Task: estimate the r2SCAN result for hexagonal RuTi6Te2 (space group No. 189).
Answer: bare plasma frequency ωpl 3.14 eV, Fermi-surface rms average of vF 2.83 ×10⁵ m/s, ρ·λ 14.9 ×10⁻¹⁶ Ω m², minimum unscreened plasma frequency 1.89 eV, plasma frequency along the direction where it is highest 4.73 eV and product of resistivity and electron mean free path along the most favourable axis 6.80 ×10⁻¹⁶ Ω m²

Q: What does r2SCAN give for orthorhombic MoNbTa2B4 (space group No. 38)?
A: The bare plasma frequency ωpl is 4.94 eV, the Fermi-surface rms average of vF is 6.02 ×10⁵ m/s, the ρ·λ is 12.5 ×10⁻¹⁶ Ω m², the minimum unscreened plasma frequency is 4.38 eV, the plasma frequency along the direction where it is highest is 5.40 eV and the product of resistivity and electron mean free path along the most favourable axis is 10.5 ×10⁻¹⁶ Ω m².